Simulation summary

Calculations on HfCo4Ga3 [I4/mmm] with rSCAN yield a DOS near E_F (about ±0.2 eV) of 0.547 states/eV per atom.